DFT results

Calculations on the reaction CH3OH* → CH3* + OH* on Ru(0001) precovered with 1.3 dmpd per nm² (1.59 nm² cell, dmpd: 2,4-dimethylpentadienyl) with rev-vdW-DF2 (remark: a structure isn't fully relaxed) yield a length of the breaking C-O bond in the transition state of 2.58 Å, an absolute value of the transition-state imaginary frequency, frozen slab of 139 1/cm, a net Bader charge of the adsorbate at the transition state of -0.52 e and a zero-point energy correction to the forward activation energy of -0.21 eV.